## O2/Ru(10-15)
rev-vdW-DF2 results
remark: some starts fell apart, so it may be short-lived
shortest O–Ru bond length between adsorbate and surface: 1.91 Å
intramolecular O–O bond length of the adsorbed species: 1.45 Å